Calculated properties

Cs3RbCr2O8 in P-3m1 was studied in r²SCAN, where its net spin moment equals 0.00 μ_B/atom.

Within r²SCAN, W2Be10C7 in R3m is found to have a net spin moment of 0.00 μ_B/atom.

Within GGA-PBE, LiBa2IO6 in Fm-3m is found to have a net spin moment of 0.00 μ_B/atom.

Rb2CaBr4 in I4/mmm was studied in r2SCAN+rVV10, where its net spin moment equals 0.00 μ_B/atom.

Pr2CuGaO6 in P2_1/c was studied in HSE (remark: 4f moments left out), where its net spin moment equals 0.00 μ_B/atom.

Pb2GaO3Br in P3 was studied in r2SCAN+rVV10, where its net spin moment equals 0.00 μ_B/atom.

TiFeCoGe in P4/nmm was studied in r²SCAN, where its net spin moment equals 0.01 μ_B/atom.

Within HSE, beryllium carbonate (BeCO3) in Ama2 is found to have a net spin moment of 0.00 μ_B/atom.

RbK2Mn2F7 in I4/mmm was studied in r2SCAN+U, where its net spin moment equals 0.00 μ_B/atom.

Mn2Co3NiGe2 in Pn-3m was studied in r²SCAN, where its net spin moment equals 1.38 μ_B/atom.

Within r2SCAN+rVV10, Cs2AgAuF6 in I4/mmm is found to have a net spin moment of 0.00 μ_B/atom.

Within r²SCAN, FeRuSi2 in Fm-3m is found to have a net spin moment of 0.00 μ_B/atom.